Simulation summary

When one impact of a neutral 25 eV Ar atom on β-Si₃N₄(0001) with NH₂ and NH coverages of 6.0 and 6.0 nm⁻² (incident along the normal, on a line that passes 1.55 Å from H 0.1 Å above the top and 0.40 Å from H 0.8 Å below the top, slab at 0 K, depths below the host's highest atom, negative above it) is calculated with r2SCAN molecular dynamics (remark: one trajectory, not a mean), the PE gain (t = 228 fs) is 5.78 eV.
When the recoil ejection of CuCl from the surface of (111) surface of copper, initially bare, with 9.1 chlorine atoms added per square nanometer (kick along the outward normal to the group CuCl as a whole with ligands that it shared with its neighbours, which has 9 Cu-Cu, 2 Cu-Cl and 2 Cl-Cu bonds to the surface and whose Cu lies 1.60 Å below the highest atom, 0.66 nm² cell at 0 K, one trajectory after a recoil of 5.297 eV) is calculated with r2SCAN molecular dynamics, the PE gain (t = 150.13 fs) is 2.74 eV, the PE gain (t = 181.39 fs) is 3.04 eV, the PE gain (t = 221.58 fs) is 3.25 eV and the PE gain (t = 270.7 fs) is 3.31 eV.
When the recoil ejection of O from the surface of fluorinated monoclinic HfO2(001), with 7.6 bridging F per nm² (kick 25° from the outward normal at a random open azimuth to the O atom, which has 2 O-Hf bonds to the surface and lies 0.21 Å below the highest atom, 1.06 nm² cell at 0 K, one trajectory after a recoil of 13.11 eV) is calculated with r2SCAN molecular dynamics, the PE gain (t = 5.13 fs) is 1.99 eV, the PE gain (t = 10.07 fs) is 4.72 eV, the PE gain (t = 16.87 fs) is 6.91 eV, the PE gain (t = 25.85 fs) is 8.15 eV, the PE gain (t = 37.25 fs) is 9.12 eV and the PE gain (t = 51.47 fs) is 9.75 eV.
When one impact of a neutral 25 eV Ar atom on amorphous Al₂O₃ with no surface termination (incident along the normal, aimed at a point 0.1 Å from the middle of the widest gap between the top atoms, on a line that passes 0.60 Å from O 1.6 Å below the top and 1.78 Å from Al 1.7 Å below the top, slab at 0 K, depths below the host's highest atom, negative above it) is calculated with r2SCAN molecular dynamics (remark: the total energy wasn't well conserved; one trajectory, not a mean; a learned potential made the glass), the PE gain (t = 1.2 fs) is -0.03 eV, the PE gain (t = 7.1 fs) is 0.14 eV, the PE gain (t = 13.1 fs) is 1.80 eV, the PE gain (t = 19.6 fs) is 7.67 eV, the PE gain (t = 21.2 fs) is 8.43 eV and the PE gain (t = 29.7 fs) is 9.25 eV.
When one impact of a neutral 15 eV Ar atom on Mo(110)(2×1)-O at half-monolayer coverage, threefold-hollow sites (incident along the normal, aimed at a point 0.1 Å from the highest atom, which is O, on a line that passes 0.10 Å from O 1.1 Å above the top and 1.65 Å from Mo at the top, slab at 0 K, depths below the host's highest atom, negative above it) is calculated with r2SCAN molecular dynamics (remark: one trajectory, not a mean), the PE gain (t = 94.7 fs) is 8.78 eV, the PE gain (t = 115.7 fs) is 8.79 eV, the PE gain (t = 136.7 fs) is 9.28 eV, the PE gain (t = 157.7 fs) is 6.92 eV, the PE gain (t = 200.3 fs) is 5.74 eV and the PE gain (t = 284.2 fs) is 6.58 eV.
When the recoil ejection of TiH from the surface of clean TiN(100) surface after addition of 1.4 H/nm² (kick along the outward normal to the group TiH as a whole, which has 5 Ti-N bonds to the surface and whose Ti lies 1.75 Å below the highest atom, 0.71 nm² cell at 0 K, one trajectory after a recoil of 8.95 eV) is calculated with r2SCAN molecular dynamics, the PE gain (t = 119.8 fs) is 7.78 eV and the PE gain (t = 157.3 fs) is 8.12 eV.